hexagonal Hf3Cu4Si2 [P-62m], (10-10) surface, slab thickness = 10.8 Å / r²SCAN+SOC / density of states N(E) averaged over approximately EF ± 0.2 eV: 0.528 states/eV per atom
trigonal VSn4S5Se5 [P3m1] / BEEF-vdW / density of states N(E) averaged over approximately EF ± 0.4 eV: 0.302 states/eV per atom / spin polarization ratio near the Fermi energy: 58.03 % / maximum local spin moment: 1.548 μB
tetragonal YScN2 [I41/amd], (001) surface, slab thickness = 9.3 Å / HISS / computed VBM–CBM gap: 1.71 eV
MgLa3Al2 [P-3m1], (11-20) surface, 8.0 Å film / SOGGA (remark: doubtful: it includes the strain energy of another functional's geometry) / surface energy γ: 1.03 J/m^2
cubic Rb2LiLuCl6 [Fm-3m] / GGA-PBEsol / compression modulus: 24 GPa
In5Ga3Te2Se6 [P3m1], neutral Ga-on-In antisite (site 5 of 5), 48-atom cell, from the pure elements / rVV10 / E_f: -0.08 eV
monoclinic Pb7S4Se3 [C2/m], substitutional phosphorus on the selenium site (P_Se) (site 2 of 2), 1 out of 9 / PET-OMat-S (machine-learned potential) / substitution energy E_sub: 1.50 eV
Co19PdB8P4 [C2/m] / SOGGA / density of states N(E) averaged over approximately EF ± 0.4 eV: 1.022 states/eV per atom / spin polarization ratio near the Fermi energy: -19.46 % / maximum local spin moment: 0.593 μB
monoclinic barium pentatitanate (BaTi5O11) [P21/c] / HSE / computed maximum gap around the Fermi energy: 4.377 eV / computed HOMO-LUMO gap: 4.377 eV
monoclinic ordered HfTa1.5Nb1.5C4 [C2/m] / HSE / formation energy from the elements: -0.82 eV per atom
tetragonal Ta2NbSb [P42/mmc], neutral tantalum antisite on the antimony site (Ta_Sb), supercell of 32 atoms / r²SCAN / density of states N(E) averaged over approximately EF ± 0.4 eV: 0.634 states/eV per atom
rhombohedral BaB2GeO6 [R-3] / r²SCAN+D3(BJ) / computed maximum gap around the Fermi energy: 4.991 eV / computed HOMO-LUMO gap: 4.991 eV
tetragonal Y2Pd4GaSn3 [P-4m2], neutral yttrium vacancy defect (Vac_Y), supercell of 30 atoms / r²SCAN / density of states N(E) averaged over approximately EF ± 0.4 eV: 0.484 states/eV per atom
orthorhombic ScAlGe [Cmcm], (010) surface, slab thickness = 9.8 Å / GGA-PBEsol / density of states N(E) averaged over approximately EF ± 0.2 eV: 0.379 states/eV per atom
Sc2In2S [R-3m], (11-20) surface, 7.0 Å film / EV93 (remark: doubtful) / density of states N(E) averaged over approximately EF ± 0.2 eV: 0.679 states/eV per atom
monoclinic NbW3S3Se5 [Pm], substitutional phosphorus on the sulfur site (P_S) (site 2 of 3), 1 out of 6 / PET-OMat-S (machine-learned potential) (remark: doubtful: it includes the strain energy of another functional's geometry) / substitution energy E_sub: 1.29 eV